DFT results

[DFT (r2SCAN)] amorphous InGaZnO4 of low density (5.24 g/cm³), Zn atom (neighbours O at 1.94, 1.95, 1.96 and 2.07 Å; nearest metal Ga at 2.63 Å; 4.95 Å from the defect) at an O vacancy holding one H (charge 0; as H on metal; the missing O was bonded to 2 In and 1 Ga; nearest metals Ga at 2.0 Å, In at 2.3 Å, In at 2.9 Å, Ga at 3.0 Å and In at 3.5 Å) (remark: a learned potential made the glass; it may ionize in a larger cell; this form is never the stable one in HSE06): net s spin on the atom (in its PAW sphere) = 0.006 electrons, net p spin on the atom (in its PAW sphere) = 0.004 electrons, net d spin on the atom (in its PAW sphere) = 0.010 electrons
[LAK on r2SCAN geometries] amorphous mixed oxide of indium, gallium and zinc in the atomic proportions 1:3:2, H atom (neighbours In at 1.80 Å (which has 4 O), Zn at 2.13 Å (4 O); nearest O at 2.49 and 2.62 Å) at an O vacancy with one H 2.4 Å away (charge 0; as H on metal; the missing O was bonded to 2 In, 1 Ga and 1 Zn; the metals nearest to the vacant site are In at 2.0 Å, In at 2.1 Å, Ga at 2.2 Å, Zn at 2.5 Å and Zn at 3.6 Å) (remark: a learned potential made the glass; this form is never the stable one in HSE06): net s spin on the atom (in its PAW sphere) = 0.007 electrons
[DFT (r2SCAN)] amorphous Ga-Zn oxide (Ga:Zn = 5:1), Ga atom (neighbours O at 1.88, 1.93, 2.04 and 2.19 Å; H at 1.71 Å; nearest metal Ga at 2.67 Å; 1.71 Å from the defect) at an O vacancy holding one H (charge 0; as H on metal; the missing O was bonded to 2 Ga and 1 Zn; nearest metals Ga at 1.8 Å, Zn at 2.0 Å, Ga at 2.2 Å, Ga at 2.6 Å and Ga at 2.8 Å) (remark: a learned potential made the glass; it may ionize in a larger cell; this form is never the stable one in HSE06): net s spin on the atom (in its PAW sphere) = 0.020 electrons, net p spin on the atom (in its PAW sphere) = 0.021 electrons, net d spin on the atom (in its PAW sphere) = 0.013 electrons
[HSE06 on r2SCAN geometries] In-Zn-O in the amorphous phase (In:Zn at. ratio 2:1), In atom (neighbours O at 2.03, 2.10 and 2.14 Å; nearest metal In at 3.08 Å; 2.28 Å from the defect) with the most spin in its sphere at an O vacancy holding one H (charge 0; as H on metal; the missing O was bonded to 3 In; nearest metals In at 1.8 Å, In at 2.3 Å, In at 2.3 Å, Zn at 3.1 Å and In at 3.5 Å) (remark: a learned potential made the glass; it may ionize in a larger cell; this form is never the stable one in HSE06): net s spin on the atom (in its PAW sphere) = 0.087 electrons, net p spin on the atom (in its PAW sphere) = 0.063 electrons, net d spin on the atom (in its PAW sphere) = 0.007 electrons
[HSE06 on r2SCAN geometries] amorphous Ga-Zn oxide (Ga:Zn = 2:1), Ga atom (neighbours O at 1.90, 1.91 and 1.97 Å; nearest metal Zn at 2.87 Å; 4.04 Å from the defect) with the most spin in its sphere at an O vacancy holding one H (charge 0; as H on metal; the missing O was bonded to 2 Ga and 1 Zn; nearest metals Ga at 1.8 Å, Ga at 1.8 Å, Zn at 2.2 Å, Ga at 3.0 Å and Zn at 3.1 Å) (remark: a learned potential made the glass; this form is never the stable one in HSE06): net s spin on the atom (in its PAW sphere) = 0.215 electrons, net p spin on the atom (in its PAW sphere) = 0.129 electrons, net d spin on the atom (in its PAW sphere) = 0.000 electrons
[LAK on r2SCAN geometries] In-Zn-O in the amorphous phase (In:Zn at. ratio 1:3), Zn atom (neighbours O at 1.93 and 1.93 Å; H at 1.66 Å; nearest metal Zn at 2.58 Å; 1.64 Å from the defect) at an O vacancy holding one H (charge 0; as H on metal; the missing O was bonded to 1 In and 3 Zn; nearest metals Zn at 1.6 Å, In at 2.1 Å, Zn at 2.1 Å, Zn at 2.1 Å and Zn at 3.1 Å) (remark: a learned potential made the glass; it may ionize in a larger cell; this form is never the stable one in HSE06): net s spin on the atom (in its PAW sphere) = 0.025 electrons, net p spin on the atom (in its PAW sphere) = 0.046 electrons, net d spin on the atom (in its PAW sphere) = 0.010 electrons
[LAK on r2SCAN geometries] amorphous mixed oxide of indium, gallium and zinc in the atomic proportions 1:2:1, In atom (neighbours O at 2.09, 2.11, 2.15, 2.17 and 2.34 Å; nearest metal Ga at 3.04 Å; 4.83 Å from the defect) at an O vacancy with two H 2.4 and 2.7 Å away (charge +1; as H2; the missing O was bonded to 1 In, 1 Ga and 1 Zn; the metals nearest to the vacant site are Ga at 2.0 Å, Zn at 2.0 Å, In at 2.9 Å, Ga at 3.1 Å and Ga at 3.2 Å) (remark: a learned potential made the glass; this form is never the stable one in HSE06): net s spin on the atom (in its PAW sphere) = 0.003 electrons, net p spin on the atom (in its PAW sphere) = 0.000 electrons, net d spin on the atom (in its PAW sphere) = 0.000 electrons
[HSE06 on r2SCAN geometries] amorphous mixed oxide of indium, gallium and zinc in the atomic proportions 4:1:1, H atom (neighbours In at 1.86 Å (which has 5 O), In at 1.90 Å (5 O); nearest O at 2.35 and 2.46 Å) at an O vacancy with one H 4.0 Å away (charge 0; as H on metal; the missing O was bonded to 3 In and 1 Ga; the metals nearest to the vacant site are In at 1.8 Å, In at 1.9 Å, In at 2.5 Å, In at 3.3 Å and In at 3.4 Å) (remark: a learned potential made the glass; it may ionize in a larger cell; this form is never the stable one in HSE06): net s spin on the atom (in its PAW sphere) = 0.004 electrons